Computed values

crystal	symmetry	case	theory	result	observed
K2NiF4-type MnK2F4	-	+0.5% equibiaxial strain in (001)	PBEsol	lattice constant a 4.178 Å; lattice constant c 13.06 Å; density 3.045 g/cm³; mean distance to the nearest neighbour 2.220 Å; shortest distance from K to its first shell of neighbours 2.565 Å; longest distance from K to its first shell of neighbours 2.961 Å	unstrained MnK2F4 (K2NiF4 type, I4/mmm): a = 4.174, c = 13.272 Å, density = 3 g/cm³ (pycnometry)
Ti4CaSrBa2O12	I4/mmm	-2% equibiaxial strain in (110)	PBEsol	lattice constant a 7.840 Å; lattice constant c 7.676 Å; density 5.534 g/cm³; mean distance to the nearest neighbour 2.088 Å; shortest distance from Ca to its first shell of neighbours 2.646 Å; longest distance from Ca to its first shell of neighbours 2.950 Å	-